First-principles data

clean (0001) surface of ruthenium, reaction [C6H15O3Si]* + Ru(tmm)(CO)3 → [C6H15O3Si]Ru(tmm)(CO)2* + CO (Ru(tmm)(CO)3 = tricarbonyl(trimethylenemethane)ruthenium) at a full inhibitor layer of trimethoxy(propyl)silane (bound by Si(nPr)(OMe)3 → SiC6H15O3* + ½ H2; 1.9 per nm²), cell footprint 1.57 nm²
functional: rev-vdW-DF2//r2SCAN+rVV10
remark: not checked against measurements; the separated products may be too high
reaction energy (from the separated reactants to the separated products): 1.25 eV

loss of one Si atom from adsorbed SiCH₃ to the Cu(111) surface, leaving CH₃* and Si*
functional: RPBE//rev-vdW-DF2
remark: not checked against measurements
reaction energy (each species adsorbed separately): 1.45 eV

Langmuir–Hinshelwood step HCOOH* + Cl* → HCOO* + HCl* on the (110) surface of Mo precovered with 5.3 Cl per nm², 1.12 nm² of surface per periodic cell
functional: RPBE//rev-vdW-DF2
remark: not checked against measurements; the layer rearranges into a higher form than its reference, and a lower one may exist; an adsorbed state may be short-lived
reaction energy (each species adsorbed separately): 0.34 eV

bare TiN(100) surface, reaction InMe3 → InMe2* + Me* (InMe3 = trimethylindium), cell footprint 1.16 nm²
functional: RPBE//r2SCAN+rVV10
remark: not checked against measurements
reaction energy (from the separated reactants to the adsorbed products, with the surface annealed): 0.52 eV

Ir–F bond scission in IrF* to give Ir* and F* on I-modified Ir(111) (2.9 I adatoms per nm²), 1.03 nm² of surface per periodic cell
functional: rev-vdW-DF2
remark: this method puts whole depositions too far uphill
reaction energy (each species adsorbed separately): 0.84 eV

amorphous Al₂O₃ surface bearing 7.2 OH groups per nm², reaction [C6H6N]* + WCl5 → Cl* + [C6H6N]WCl4 at a full inhibitor layer of aniline (bound by aniline + OH* → C6H6N* + H2O; 4.5 per nm²), cell footprint 1.11 nm²
functional: rev-vdW-DF2//r2SCAN+rVV10
remark: not checked against measurements; one patch of a glass that a learned potential made; the slab has a lower form
reaction energy (from the separated reactants to the adsorbed products): -0.62 eV
reaction energy (from the separated reactants to the separated products): -0.76 eV

loss of one O atom from adsorbed OSiO to the Al/Ni-terminated NiAl(110) surface, leaving SiO* and O*
functional: RPBE//rev-vdW-DF2
remark: not checked against measurements
reaction energy (each species adsorbed separately): 0.92 eV

clean (110) surface of tungsten, reaction MoOCl4 → MoOCl3* + Cl* at a full inhibitor layer of butanal (bound by butanal → C4H7O* + ½ H2; 4.0 per nm²), cell footprint 1.48 nm²
functional: optB88-vdW//r2SCAN+rVV10
remark: not checked against measurements; a product has no bond to the surface, and might desorb; the inhibitors move aside, over an unknown barrier
reaction energy (from the separated reactants to the adsorbed products): -1.66 eV

the reaction CpH* → (Cp)* + H* on Co/Si-terminated CoSi(100)
functional: rev-vdW-DF2
remark: not checked against measurements
reaction energy (each species adsorbed separately): 0.14 eV

Cl-covered Si₀.₅Ge₀.₅(100)-(2×1) in which both atoms of every dimer carry one Cl each, reaction Cl* + Ge2H6 → H* + GeH2(GeH3)Cl, cell footprint 1.22 nm²
functional: optB88-vdW//r2SCAN+rVV10
remark: not checked against measurements; one random arrangement of the alloy
reaction energy (from the separated reactants to the adsorbed products): -0.07 eV
reaction energy (from the separated reactants to the separated products): 0.23 eV
desorption energy of the gaseous product: 0.30 eV

(0001)-oriented α-quartz (SiO₂) with 9.7 × 10¹⁴ geminal surface hydroxyls per cm², etch step (*O)SiF3 + CHF3(g) → *OCHF2 + SiF4(g) (CHF3 breaking the last Si-O back bond; once the site has reacted with 1 HF), computational cell spanning 1.44 nm² in the surface plane
functional: r2SCAN+rVV10
remark: not checked against measurements
reaction energy (from the separated reactants to the separated products): 0.05 eV

otherwise H-covered Si(001)-2×1, reaction Cl* + H* → HCl(g) (recombinative desorption; both atoms leave one Si atom) with both atoms from the first of two neighbouring top atoms that aren't dimerised (SiH-Cl and GeH-H), 2.36 nm² cell
functional: HSE06-D3(BJ)//r2SCAN+rVV10
remark: not checked against measurements
reaction energy (to the separated products): 2.33 eV
reaction energy (to the adsorbed products, before desorption): 2.03 eV
desorption energy of the gaseous product: 0.30 eV

amorphous TiO₂ surface bearing 4.1 OH groups per nm², reaction Ru(tmm)(CO)3 → Ru(tmm)(CO)2* + CO (Ru(tmm)(CO)3 = tricarbonyl(trimethylenemethane)ruthenium) at a full inhibitor layer of butanethiol (bound by BuSH + OH* → C4H9S* + H2O; 2.7 per nm²), less one molecule per cell,, cell footprint 1.46 nm²
functional: optB88-vdW//r2SCAN+rVV10
remark: not checked against measurements; one patch of a glass that a learned potential made
reaction energy (from the separated reactants to the adsorbed products): 0.58 eV
reaction energy (from the separated reactants to the separated products): 0.76 eV

loss of a C atom from CCCCC* to the Al-terminated RuAl(100) surface, leaving CCCC* + C*
functional: optB88-vdW//rev-vdW-DF2
remark: not checked against measurements
reaction energy (each species adsorbed separately): 1.06 eV

amorphous Si3N4 with 4.3 NH2 and 4.3 NH per nm², reaction N-H* + MoO2(acac)2 → N-MoO2(acac)* + Hacac (MoO2(acac)2 = bis(acetylacetonato)dioxomolybdenum), 2.33 nm² cell
functional: ωB97M-V//r2SCAN+rVV10
remark: not checked against measurements; its edge-sharing tetrahedra may be unusually reactive; one patch of a glass that a learned potential made; the slab has a lower form
reaction energy (from the separated reactants to the adsorbed products): -0.88 eV
reaction energy (from the separated reactants to the separated products): -0.02 eV
desorption energy of the gaseous product: 0.86 eV

amorphous HfO₂ surface bearing 6.7 OH groups per nm², reaction AsH3 → AsH2* + H*, cell footprint 1.19 nm²
functional: ωB97M-V//r2SCAN+rVV10
remark: not checked against measurements; one patch of a glass that a learned potential made
reaction energy (from the separated reactants to the adsorbed products): 1.36 eV

Cl elimination from adsorbed cyclo[C(CH₂CH₃)(SiCl₃)CHCHCHCH] to adsorbed cyclo[C(CH₂CH₃)(SiCl₂)CHCHCHCH] plus adsorbed Cl on the Si-terminated NiSi₂(111) surface
functional: RPBE//rev-vdW-DF2
remark: not checked against measurements
reaction energy (each species adsorbed separately): -0.56 eV

hydroxylated m-ZrO₂(1̄11) slab carrying 4.5 bridging OH per nm², reaction O-H* + Ru(tmm)(CO)3 → O-Ru(CO)3(tmm·H)* (Ru(tmm)(CO)3 = tricarbonyl(trimethylenemethane)ruthenium) at a full inhibitor layer of butanal (bound by butanal + H* → C4H9O*; 3.0 per nm²), cell footprint 1.33 nm²
functional: rev-vdW-DF2//r2SCAN+rVV10
remark: not checked against measurements
reaction energy (from the separated reactants to the adsorbed products): 1.14 eV